## ZrO₂ on Al₂O₃ (both amorphous), Zr atom (bonded to 7 O at 2.12 to 2.36 Å; 1.9 Å from the defect's centre; 2.6 Å into the amorphous ZrO2 from the interface) at an O vacancy (charge 0; 4.2 Å into the amorphous ZrO2 from the interface) in a stack
r2SCAN ΔSCF on HSE06 geometries results
remark: atoms' shifts narrowly missed their lab check; one small model of the interface; includes a wider rearrangement of the stack
core-level Zr 3d binding-energy shift (relative to the same atom without the defect): -1.47 eV

## TiN(001)/m-ZrO₂(010)/TiN(001) stack with 5.5 extra O atoms per nm², Zr atom (bonded to 7 O at 2.05 to 2.34 Å; 3.5 Å from the defect's centre; 3.2 Å into the monoclinic ZrO2(010) from the electrode's outer plane) at Y on Zr's site (2.9 Å into the monoclinic ZrO2(010) from the electrode's outer plane) in a stack
PBEsol ΔSCF on r2SCAN geometries results
remark: atoms' shifts narrowly missed their lab check; one small model of the interface; a final state screened by an electron from the metal, up to 1 eV under the poorly screened one; the shift's zero is unsure by a few tenths of an eV
core-level Zr 3d binding-energy shift (relative to the mean line 3 to 5.5 Å from the metal in the monoclinic ZrO2(010) without the defect): 0.04 eV
initial-state part of the Zr 3d shift (relative to the mean line 3 to 5.5 Å from the metal in the monoclinic ZrO2(010) without the defect): 0.19 eV
final-state (screening) part of the Zr 3d shift (relative to the mean line 3 to 5.5 Å from the metal in the monoclinic ZrO2(010) without the defect): -0.15 eV

## monoclinic HfO2 (P21/c), Zr on Hf's site next to interstitial Cu, charge +1, atom: Zr with 7 O at 2.00 to 2.37 Å and 1 Cu at 2.70 Å, part of the defect
HSE06 ΔSCF on r2SCAN geometries results
remark: such values missed their lab check, which had only other elements
core-level Zr 3d binding-energy shift (relative to Zr on Hf's site at charge 0): 0.17 eV

## HfZrO₄ (Pc), Ta-vacancy pair (TaHf–VO), polar orthorhombic phase, Hf and Zr in alternate (001) planes, charge -3, on the O site with 2 Zr at 2.04 to 2.16 Å and 1 Hf at 2.13 Å, atom: Zr with 6 O at 2.20 to 2.48 Å and 1 Ta at 2.79 Å, 1.8 Å from the defect
PBEsol ΔSCF on r2SCAN geometries results
remark: such values missed their lab check, which had only other elements; less sure, as charge may have moved towards the hole
core-level Zr 3d binding-energy shift (relative to the perfect crystal): -2.54 eV

## metal–insulator–metal stack of o-Hf₀.₅Zr₀.₅O₂ and two W(001) contacts, enriched in oxygen by 6.0 atoms per nm², Zr atom (bonded to 6 O at 2.07 to 2.19 Å and 1 F at 2.10 Å; bonded to the added F; 2.9 Å into the orthorhombic Hf0.5Zr0.5O2 from the electrode's outer plane that the polarization points towards) at interstitial F (2.5 Å into the orthorhombic Hf0.5Zr0.5O2 from the electrode's outer plane that the polarization points towards) in a stack
PBEsol ΔSCF on r2SCAN geometries results
remark: atoms' shifts narrowly missed their lab check; one small model of the interface; the stack has a lower, rebuilt form; includes a wider rearrangement of the stack; without the defect, a final state screened by an electron from the metal, up to 1 eV under the poorly screened one; a final state screened by an electron from the metal, up to 1 eV under the poorly screened one
core-level Zr 3d binding-energy shift (relative to the same atom without the defect): -0.01 eV
initial-state part of the Zr 3d shift (relative to the same atom without the defect): -0.19 eV
final-state (screening) part of the Zr 3d shift (relative to the same atom without the defect): 0.18 eV

## alpha-Al₂O₃, Ge-Zr pair (GeAl–ZrAl), charge 0, atom: Zr with 6 O at 2.05 to 2.14 Å and 1 Ge at 2.55 Å, part of the defect
r2SCAN ΔSCF results
remark: such values missed their lab check, which had only other elements
core-level Zr 3d binding-energy shift (relative to Zr on Al's site at charge +1): -1.98 eV
initial-state part of the Zr 3d shift (relative to Zr on Al's site at charge +1): -1.55 eV
final-state (screening) part of the Zr 3d shift (relative to Zr on Al's site at charge +1): -0.43 eV

## monoclinic ZrO₂ (P2₁/c), Sr-vacancy pair (SrZr–VO), charge 0, on the O site with 3 Zr at 2.05 to 2.16 Å, atom: Zr with 6 O at 2.04 to 2.16 Å, 2.3 Å from the defect
r2SCAN ΔSCF results
remark: such values missed their lab check, which had only other elements
core-level Zr 3d binding-energy shift (relative to the perfect crystal): 0.22 eV
initial-state part of the Zr 3d shift (relative to the perfect crystal): 0.20 eV
final-state (screening) part of the Zr 3d shift (relative to the perfect crystal): 0.02 eV

## o-Hf₀.₅Zr₀.₅O₂(100) on a-SiO₂, Zr atom (bonded to 6 O at 2.07 to 2.33 Å; 2.1 Å from the defect's centre; 4.0 Å into the orthorhombic Hf0.5Zr0.5O2 from the interface) at an O vacancy (charge 0; 4.5 Å into the orthorhombic Hf0.5Zr0.5O2 from the interface) in a stack
HSE06 ΔSCF results
remark: atoms' shifts narrowly missed their lab check; one small model of the interface; the alloy is an ordered stand-in
core-level Zr 3d binding-energy shift (relative to the same atom without the defect): -1.18 eV

## C-type Y₂O₃, F-Zr pair (FO–ZrY), charge 0, on the Y site with 6 O at 2.25 to 2.33 Å, atom: Zr with 5 O at 2.07 to 2.41 Å, part of the defect
HSE06 ΔSCF on r2SCAN geometries results
remark: such values missed their lab check, which had only other elements
core-level Zr 3d binding-energy shift (relative to Zr on Y's site at charge +1): -2.26 eV

## ZrO₂ on SiO₂ (both amorphous), Zr atom (bonded to 6 O at 1.94 to 2.32 Å; 3.5 Å from the defect's centre; 1.3 Å into the amorphous ZrO2 from the interface) at interstitial H (charge +1; 4.6 Å into the amorphous ZrO2 from the interface) in a stack
r2SCAN ΔSCF on HSE06 geometries results
remark: atoms' shifts narrowly missed their lab check; one small model of the interface
core-level Zr 3d binding-energy shift (relative to the mean line inside the amorphous ZrO2 without the defect): 0.52 eV